First-principles data

Cu2ScGaO4 (No. 164), 1/1 superlattice by GGA-PBEsol => average ε∞ 6.064, static refractive index n(0) averaged over directions 2.463
PtAs2 (C2/c) by GGA-PBEsol (remark: doubtful) => average ε∞ 24.77, static refractive index n(0) averaged over directions 4.977
Al2SbAs (No. 31), 2/2 superlattice by GGA-PBE (remark: doubtful) => average ε∞ 11.22, static refractive index n(0) averaged over directions 3.350
HfTiO4 (hafnium titanate) (No. 65), 1/1 superlattice by GGA-PBE => average ε∞ 6.012, static refractive index n(0) averaged over directions 2.452; vs experiment: HfTiO4 (orthorhombic, Pbcn): refractive index 2.2 (film, at 550 nm, annealed, XPS Hf:Ti 0.38:0.62)
Ba2F2IBr (P4mm), 1 + 1 superlattice by GGA-PBE => average ε∞ 3.369, static refractive index n(0) averaged over directions 1.835, linear birefringence (e-ray index minus o-ray index) -0.047
omeiite (OsAs2) (Pnnm) by GGA-PBEsol (remark: doubtful) => average ε∞ 20.25, static refractive index n(0) averaged over directions 4.500
AlGaPAs (R3m), 2 + 2 superlattice by GGA-PBEsol (remark: doubtful) => average ε∞ 10.14, static refractive index n(0) averaged over directions 3.185
Mg2ZnCdTe4 (No. 115), 1/1 superlattice by GGA-PBEsol => average ε∞ 7.091, static refractive index n(0) averaged over directions 2.663
In2IBr (Amm2), 3 + 3 superlattice by GGA-PBEsol (remark: doubtful) => average ε∞ 10.20, static refractive index n(0) averaged over directions 3.194
rutile (titanium dioxide) by GGA-PBE => average ε∞ 7.685, static refractive index n(0) averaged over directions 2.772; vs experiment: electronic permittivity 7.37 (rutile, weighted mean over directions), refractive index 2.7 (rutile, pigment)
LaYO3 (lanthanum yttrium oxide) (No. 164), 2/2 superlattice by GGA-PBE => average ε∞ 4.635
Mg3AsP (P3m1), 1 + 1 superlattice by GGA-PBEsol => average ε∞ 10.11, static refractive index n(0) averaged over directions 3.180